Simulation summary

At the DFT (r2SCAN) level, PaPd6Tl (P4/mmm) shows a Pa 6d electron count per atom (filled states) of 3.1, an occupied Pa 6d band centre relative to E_F of -3.99 eV, a Pa 5f electron count per atom (filled states) of 1.6, an occupied Pa 5f band centre relative to E_F of -2.79 eV, a Pd 4d electron count per atom (filled states) of 9.2 and an occupied Pd 4d band centre relative to E_F of -3.43 eV.

At the r2SCAN+rVV10 level, C30H24F6N8O8S2Zn (P-1, triclinic) shows a F 2p electron count per atom (filled states) of 5.1 and an occupied F 2p band center relative to the valence band maximum of -6.63 eV.